methylated amorphous SiO2 (a model of SiOCH), with 2.8 Si-CH3 and 1.4 OH per nm², carrying the product of O-H* + MoCl5 → O-MoCl4* + HCl, H2 adsorbed, 1.45 nm² cell, gas at 10 Pa / transition-state theory on optB88-vdW//r2SCAN+rVV10 (remark: not checked against measurements; one patch of a glass that a learned potential made; the reference surface relaxed to a lower form; the slab may have a lower form) / log10 of the equilibrium fractional coverage by the intact molecule at 250 °C, ignoring reactions -7.0
clean (111) facet of Cu, tetrakis(dimethylamido)zirconium adsorbed, 0.88 nm² supercell, gas pressure 10 Pa / transition-state theory on optB88-vdW//r2SCAN+rVV10 (remark: not checked against measurements; crowded by its periodic images) / log10 of the equilibrium fractional coverage by the intact molecule at 250 °C, ignoring reactions -3.0
amorphous HfO<sub>2</sub> with 6.7 OH/nm², tetrakis(tert-butoxo)hafnium adsorbed on a full inhibitor layer of ethanol (bound by EtOH + OH* → C2H5O* + H2O; 5.9 per nm²), 1.19 nm² supercell, gas pressure 10 Pa / transition-state theory on ωB97M-V//r2SCAN+rVV10 (remark: not checked against measurements; crowded by its periodic images; one patch of a glass that a learned potential made; with estimated vibrations) / log10 of the equilibrium fractional coverage by the intact molecule at 250 °C, ignoring reactions -6.9
bare W(110), tetrakis(dimethylamido)hafnium adsorbed on a full inhibitor layer of benzaldehyde (bound by benzaldehyde → C7H5O* + ½ H2; 2.0 per nm²), less one molecule per cell,, 1.48 nm² cell, gas at 10 Pa / transition-state theory on optB88-vdW//r2SCAN+rVV10 (remark: not checked against measurements; with estimated vibrations) / log10 of the equilibrium fractional coverage by the intact molecule at 250 °C, ignoring reactions -0.5